First-principles data

distorted cubic TaN(100) without adsorbates, C atom (bonded to 3 H and N; one of 3 alike) of intact adsorbed NMe3, coverage 0.65 per nm² / r2SCAN on r2SCAN+rVV10 geometries (remark: the thin slab distorts; the surface is metastable, as it has a lower form; the hole is probably overscreened in this small cell) / C Bader charge (core-hole state, incl. hole charge) -0.82 e / Bader electrons gained by the adsorbate upon core-hole creation (overestimates the charge transfer) 0.45
bare (001) surface of monoclinic HfO2, C atom (bonded to 3 H and In, and to Hf of the surface) of intact adsorbed InMe3, coverage 0.95 per nm² / r2SCAN on r2SCAN+rVV10 geometries (remark: the surface is metastable, as it has a lower form) / ground-state partial charge on C from Bader analysis -0.57 e / C Bader charge (core-hole state, incl. hole charge) -1.32 e / Bader electrons gained by the adsorbate upon core-hole creation (overestimates the charge transfer) 0.24
pristine Cu(111), C atom (bonded to 3 H and O; C-O 1.40 Å) of intact adsorbed Al(OMe)3, coverage 1.14 per nm² / r2SCAN on r2SCAN+rVV10 geometries / ground-state partial charge on C from Bader analysis 0.58 e / C Bader charge (core-hole state, incl. hole charge) -0.54 e / Bader electrons gained by the adsorbate upon core-hole creation (overestimates the charge transfer) 0.40
α-cristobalite SiO2(101) with 2.4 OSiMe3 and 2.4 OH per nm², C atom (in C5H5F3O2; bonded to 2 C and O) of reacted trifluoroacetylacetone (enol) (turned into C6H8F3O2 (with CH3 from the slab, on Si)), coverage 0.61 per nm² / r2SCAN on r2SCAN+rVV10 geometries (remark: one of several forms of this termination; other products may be lower) / ground-state partial charge on C from Bader analysis 0.55 e / C Bader charge (core-hole state, incl. hole charge) -0.60 e / Bader electrons gained by the adsorbate upon core-hole creation (overestimates the charge transfer) 0.18